Calculated properties

Ge at the Mo/TaN coincidence phase boundary, (110) plane of Mo against the Ta-terminated (0001) plane of WC-type TaN, 1 solute per 1.05 nm², 15:14 surface unit cell match, twist angle 0.4°, TaN strain 1.4% and -0.7% by r²SCAN (remark: not checked against measurements; an idealized interface, with no sites tried inside the TaN; the host has moments that may be an artifact) -> surface segregation energy, substitutional solute in bulk Mo to the TaN fracture surface, negative if bound -1.25 eV
As at the Σ5 (310)/[001] symmetric tilt GB in body-centred cubic Mo, Γ = 1/0.78 atoms/nm² by r²SCAN (remark: not checked against measurements) -> solute energy at the most stable free-surface site on either side of the fracture, relative to substitutional solution in bulk Mo (negative = segregates) -3.37 eV